Within PBE+D3(BJ), In substituting for Mo (site 1 of 2) in MoTe2 (P21/m) (25% In) is found to have a density of states within about 0.4 eV of the Fermi energy of 0.497 states/eV per atom. Within DFT (r2SCAN), RuRe₂B₂ (No. 127) is found to have a density of states within about 0.4 eV of the Fermi energy of 0.546 states/eV per atom. Within DFT-PBEsol, As substituting for N (next to 3 W and 2 Zr) in ZrWN2 (P-6m2) (1 in 16) is found to have a density of states within about 0.4 eV of the Fermi energy of 0.445 states/eV per atom. A bismuth substitutional on molybdenum in a sheet of MoNbS₄ (under -1% of biaxial strain in its plane, 25% Bi) was studied in DFT-PBE, where its density of states within about 0.4 eV of the Fermi energy equals 0.358 states/eV per atom. Within GFN1-xTB (tight binding), Bi substituting for Si (next to 2 C) in Si4CGe3 (Amm2) (1 in 16) is found to have a density of states within about 0.4 eV of the Fermi energy of 0.172 states/eV per atom. IrLaSi₃ (No. 107) was studied in DFT-PBEsol, where its density of states within about 0.4 eV of the Fermi energy equals 0.321 states/eV per atom. Within DFT (LDA), an indium substitutional on vanadium in VWS₄ (No. 187) (1 in 4) is found to have a density of states within about 0.4 eV of the Fermi energy of 0.418 states/eV per atom, a spin polarisation of the electronic states near the Fermi level of 5.70 %, a net spin magnetisation per cell of 0.958 Bohr magnetons and a maximum site-projected spin moment of 0.282 Bohr magnetons. Within DFT-PBEsol, a rhenium substitutional on tungsten in WCoP (No. 62) (1 in 8) is found to have a density of states within about 0.4 eV of the Fermi energy of 0.627 states/eV per atom. Within DFT-PBE, a neutral O interstitial in tetragonal WSi2 (I4/mmm) (27-atom cell) is found to have a density of states within about 0.4 eV of the Fermi energy of 0.196 states/eV per atom. A gold substitutional on nickel (site 7 of 8) in ordered Ni₂Ge₀.₂₅Si₀.₇₅ (No. 6) (6.25% Au) was studied in DFT-PBE, where its density of states within about 0.4 eV of the Fermi energy equals 0.443 states/eV per atom. Within DFT (r2SCAN), Nb substituting for Ta in TaMoCo4 (F-43m) (1 in 4) is found to have a density of states within about 0.4 eV of the Fermi energy of 1.545 states/eV per atom. Within DFT-PBEsol, an oxygen substitutional on nitrogen (next to 2 Ti and 4 Zr) in TiZr₄CN₄ (No. 71) (12.5% O) is found to have a density of states within about 0.4 eV of the Fermi energy of 0.330 states/eV per atom.